{"compound": "α-cristobalite SiO2(101) with 4.9 single silanols per nm²", "system": "surface O atom (bonded to H and Si, and to Al of the adsorbate; donating an H bond to O; level with the adsorbate-free surface's top heavy atom) beside the adsorbed product of the step O-AlMe(OiPr)* + O3 → O-Al(OiPr)(OOOMe)* (earlier: AlMe2(OiPr) monomer binds at O-H and loses Me as CH4), coverage 0.61 per nm²", "method": "r²SCAN ΔSCF on r²SCAN+rVV10 geometries", "remark": "its lab check passed, but had no case like this; the product may have lower forms", "binding energy Eb of the oxygen 1s level with respect to the vacuum level of the surface without adsorbates (calibrated to one measured line) [eV]": 539.63, "O 1s core-level shift with respect to the substrate line [eV]": 1.66, "initial-state contribution to the O 1s core-level shift relative to the substrate peak [eV]": 1.49, "core-hole screening contribution to the O 1s BE shift relative to the substrate signal [eV]": 0.17}
{"compound": "amorphous Al2O3 with 7.2 OH per nm²", "system": "O atom (bonded to C, and to Al of the surface) of intact adsorbed butanal, coverage 0.90 per nm²", "method": "PBEsol ΔSCF on r²SCAN+rVV10 geometries", "remark": "one small patch, and a learned potential made the glass; the surface is metastable, as it has a lower form; less sure, as electrons probably drifted into a level that the hole pulls down", "binding energy Eb of the oxygen 1s level with respect to the vacuum level of the surface without adsorbates (calibrated to one measured line) [eV]": 538.67, "O 1s core-level shift with respect to the substrate line [eV]": 2.63}
{"compound": "bare Rh(111)", "system": "O atom (in O2; bonded to O, and to Rh of the surface) of reacted O3 (split into O (on Rh) and O2 (on Rh)), coverage 1.01 per nm²", "method": "RPBE ΔSCF on r²SCAN+rVV10 geometries", "remark": "other products may be lower", "oxygen 1s electron binding energy below the Fermi level after calibration against a single experimental peak [eV]": 530.60}
{"compound": "a-HfO2/a-SiO2 between TiN(001) electrodes with 1.7 extra O atoms per nm²", "system": "O atom (bonded to 2 Hf at 2.09 to 2.31 Å, 1 Ti at 2.19 Å and 1 La at 2.34 Å; bonded to the added La; 2.1 Å into the amorphous HfO2 from the electrode's outer plane) at La on Hf's site (2.9 Å into the amorphous HfO2 from the electrode's outer plane) in a stack", "method": "r²SCAN ΔSCF", "remark": "atoms' shifts narrowly missed their lab check; one small model of the interface; includes a wider rearrangement of the stack; the oxide's binding energies are probably too high", "O 1s CEBE (zero at EF, scale calibrated to one measured line) [eV]": 530.62}
{"compound": "bare Pt(111)", "system": "O atom (in CO; bonded to C) of the adsorbed product of the step Ru(dmbd)(CO)3 → Ru(dmbd)(CO)2* + CO* (dmbd = 2,3-dimethylbutadiene), coverage 0.94 per nm²", "method": "PBEsol ΔSCF on r²SCAN+rVV10 geometries", "remark": "its lab check passed, but had no case like this; the program warned about the relaxation's electronic state; the product may have lower forms", "oxygen 1s electron binding energy below the Fermi level after calibration against a single experimental peak [eV]": 530.51}
{"compound": "hydroxylated monoclinic ZrO2 (-111) facet with 4.5 μ-OH groups per nm²", "system": "surface O atom (bonded to H and Zr, and to C of the adsorbate; 0.7 Å above the adsorbate-free surface's top heavy atom) beside intact adsorbed hexafluoroacetylacetone (enol), adsorbate coverage of 0.75 per nm²", "method": "HSE06 ΔSCF on r²SCAN+rVV10 geometries", "remark": "its lab check passed, but had no case like this; at best metastable, as a reacted form is lower; a bond of the surface opens", "binding energy Eb of the oxygen 1s level with respect to the vacuum level of the surface without adsorbates (calibrated to one measured line) [eV]": 537.94, "O 1s core-level shift with respect to the substrate line [eV]": 3.30}
{"compound": "bare RuAl(110)", "system": "O atom (in O3Ru; bonded to Ru, and to Al and Ru of the surface) of reacted RuO4 (split into O2Ru (on Al and Ru) and 2 × O (on Al and Ru)), coverage 1.00 per nm²", "method": "PBEsol ΔSCF on r²SCAN+rVV10 geometries", "remark": "its lab check passed, but had no case like this; other products may be lower", "oxygen 1s electron binding energy below the Fermi level after calibration against a single experimental peak [eV]": 530.25}
{"compound": "amorphous Hf0.5Zr0.5O2/amorphous SiO2 heterostructure", "system": "mean line of the regular O atoms inside the amorphous Hf0.5Zr0.5O2 in a stack", "method": "PBEsol ΔSCF on HSE06 geometries", "remark": "one small model of the interface", "O 1s core-electron binding energy (CEBE) relative to Ev of amorphous Hf0.5Zr0.5O2, after one-point calibration to experiment [eV]": 528.52}
{"compound": "O-covered Ir(111) (0.25 ML, fcc sites, 2×2)", "system": "surface O atom (bonded to H and 2 Ir; donating an H bond to Br; 0.4 Å above the adsorbate-free surface's top heavy atom) beside reacted HBr (split into Br (on Ir) and H (on O)), adsorbate coverage of 0.98 per nm²", "method": "RPBE ΔSCF on r²SCAN+rVV10 geometries", "remark": "other products may be lower", "oxygen 1s electron binding energy below the Fermi level after calibration against a single experimental peak [eV]": 530.55}
{"compound": "pristine MgO (100) facet", "system": "O atom (bonded to C; O-C 1.15 Å) of intact adsorbed W(CO)6, adsorbate coverage of 0.71 per nm²", "method": "r²SCAN ΔSCF on r²SCAN+rVV10 geometries", "remark": "its lab check passed, but had no case like this", "binding energy Eb of the oxygen 1s level with respect to the vacuum level of the surface without adsorbates (calibrated to one measured line) [eV]": 537.21, "O 1s core-level shift with respect to the substrate line [eV]": 3.34, "initial-state contribution to the O 1s core-level shift relative to the substrate peak [eV]": 3.50, "core-hole screening contribution to the O 1s BE shift relative to the substrate signal [eV]": -0.16}
{"compound": "orthorhombic Hf0.5Zr0.5O2 film between (001)-oriented tungsten electrodes", "system": "O atom (bonded to 2 Hf at 2.03 to 2.29 Å and 1 Zr at 2.07 Å; 4.4 Å into the orthorhombic Hf0.5Zr0.5O2 from the electrode's outer plane that the polarization points away from) in a stack", "method": "PBEsol ΔSCF on r²SCAN geometries", "remark": "atoms' shifts narrowly missed their lab check; one small model of the interface; the oxide's binding energies are probably too high", "O 1s CEBE (zero at EF, scale calibrated to one measured line) [eV]": 530.91}
{"compound": "NiSi(010) (clean surface, Pnma indexing, b = shortest axis)", "system": "O atom (bonded to O, and to Si of the surface; one of 2 alike) of intact adsorbed O3, adsorbate coverage of 0.89 per nm²", "method": "r²SCAN ΔSCF on r²SCAN+rVV10 geometries", "remark": "its lab check passed, but had no case like this; the thin slab distorts; the surface is metastable, as it has a lower form; at best metastable, as a reacted form is lower", "oxygen 1s electron binding energy below the Fermi level after calibration against a single experimental peak [eV]": 531.35}
{"compound": "hydroxyl-covered anatase TiO2(001) with a terminal OH density of 4.7 × 10¹⁴ cm⁻²", "system": "O atom (in C2F3O2; bonded to C; accepting an H bond from O) of the adsorbed product of the step OH* + CF3COOH → O2CCF3* + H2O, adsorbate coverage of 0.78 per nm²", "method": "PBEsol ΔSCF on r²SCAN+rVV10 geometries", "remark": "its lab check passed, but had no case like this; the real surface's full reconstruction is left out; the product may have lower forms", "binding energy Eb of the oxygen 1s level with respect to the vacuum level of the surface without adsorbates (calibrated to one measured line) [eV]": 537.61, "O 1s core-level shift with respect to the substrate line [eV]": 1.93}
{"compound": "O/TiN(111) (1 ML in bulk-continuation N sites, 1/3 of the O present as OH)", "system": "O atom (bonded to Ru, and to Ti of the surface; one of 2 alike) of intact adsorbed RuO4, adsorbate coverage of 1.08 per nm²", "method": "PBEsol ΔSCF on r²SCAN+rVV10 geometries", "remark": "its lab check passed, but had no case like this; an idealized termination; partly dissociated, with a bond stretched by over 18%; a bond of the surface opens", "oxygen 1s electron binding energy below the Fermi level after calibration against a single experimental peak [eV]": 530.11}
{"compound": "gaseous hydroxytrimethylsilane (SiMe3(OH))", "system": "O atom (bonded to H and Si), isolated molecule", "method": "r²SCAN ΔSCF on r²SCAN+rVV10 geometries", "O 1s BE (vs. E_vac, one-point calibration to experiment) [eV]": 538.13, "O 1s core-level shift with respect to O bound to 2 H atoms in gaseous H2O [eV]": -1.77, "initial-state term of ΔEB(O 1s) relative to O attached to 2 H in H2O gas [eV]": -0.51, "core-hole screening part of the O 1s CLS relative to O coordinated to 2 H in an isolated H2O molecule [eV]": -1.26}
{"compound": "clean Cu(111) surface", "system": "O atom (bonded to C, and to Cu of the surface) of intact adsorbed EtCOOH, adsorbate coverage of 1.14 per nm²", "method": "RPBE ΔSCF on r²SCAN+rVV10 geometries", "remark": "its lab check passed, but had no case like this", "oxygen 1s electron binding energy below the Fermi level after calibration against a single experimental peak [eV]": 532.10}
{"compound": "Ru(0001)-(2×2) with 0.25 ML of O in hcp sites", "system": "O atom (bonded to H and C; donating an H bond to O) of intact adsorbed hexafluoroacetylacetone (enol), adsorbate coverage of 0.99 per nm²", "method": "PBEsol ΔSCF on r²SCAN+rVV10 geometries", "remark": "its lab check passed, but had no case like this", "oxygen 1s electron binding energy below the Fermi level after calibration against a single experimental peak [eV]": 532.94}
{"compound": "Al2O3 on the cation-terminated In0.5Ga0.5As(001) surface", "system": "mean line of the regular O atoms inside the amorphous Al2O3 in a stack", "method": "HSE06 ΔSCF", "remark": "one small model of the interface; the alloy is an ordered stand-in", "O 1s binding energy relative to the In0.5Ga0.5As VBM, calibrated to one measured peak [eV]": 530.66}
{"compound": "4H-SiC(0001) surface with one OH bonded to each topmost Si atom", "system": "surface O atom (bonded to Si, and to Hf of the adsorbate; 0.1 Å above the adsorbate-free surface's top heavy atom) beside reacted Hf(NMe2)4 (turned into C8H25HfN4 (with H from the slab, on O)), adsorbate coverage of 1.02 per nm²", "method": "PBEsol ΔSCF on r²SCAN+rVV10 geometries", "remark": "its lab check passed, but had no case like this; an idealized termination; other products may be lower", "binding energy Eb of the oxygen 1s level with respect to the vacuum level of the surface without adsorbates (calibrated to one measured line) [eV]": 534.76}
{"compound": "HfO2(-111) (monoclinic, hydroxylated, 2.3 terminal OH nm⁻² + 2.3 bridging OH nm⁻²)", "system": "surface O atom (bonded to H and Hf, and to Hf of the adsorbate; 0.1 Å above the adsorbate-free surface's top heavy atom) beside the adsorbed product of the step O-H* + HfBr4 → O-HfBr3* + HBr, adsorbate coverage of 0.76 per nm²", "method": "HSE06 ΔSCF on r²SCAN+rVV10 geometries", "remark": "its lab check passed, but had no case like this; the product may have lower forms", "binding energy Eb of the oxygen 1s level with respect to the vacuum level of the surface without adsorbates (calibrated to one measured line) [eV]": 537.16, "O 1s core-level shift with respect to the substrate line [eV]": 1.97}
{"compound": "clean amorphous InGaZnO4", "system": "surface O atom (bonded to Ga, Zn and In, and to Zr of the adsorbate; 1.7 Å below the adsorbate-free surface's top heavy atom) beside intact adsorbed ZrCl4, adsorbate coverage of 0.86 per nm²", "method": "HSE06 ΔSCF on r²SCAN+rVV10 geometries", "remark": "its lab check passed, but had no case like this; one small patch, and a learned potential made the glass", "binding energy Eb of the oxygen 1s level with respect to the vacuum level of the surface without adsorbates (calibrated to one measured line) [eV]": 536.46, "O 1s core-level shift with respect to the substrate line [eV]": 0.41}